* wet chemical oxidation of the Si-Si bond of SiH(SiH3)2-SiH3 (Si cluster model) with aqueous Cl2, one-step oxidation pathway at c_etchant = 1 M, model with 3 additional explicit H₂O: ωB97M-V/C-PCM//B3LYP-D4 (remark: this method missed its lab check) Gibbs free energy of the reactant complex relative to the separated reactants at 25 °C 37.1 kJ mol⁻¹, Gibbs energy of the transition state relative to the separated reactants (Si-Cl forms, Si-O forms, Si-Si breaks, Cl-Cl breaks and H transfer, 25 °C) 104.4 kJ/mol, Gibbs free energy change from the separated reactants to the product complex at 25 °C -340.5 kJ mol⁻¹
* elementary step CFO* + * → CO* + F* on Rh(111): optB88-vdW//rev-vdW-DF2 (remark: not checked against measurements) reaction energy with each species adsorbed separately -0.80 eV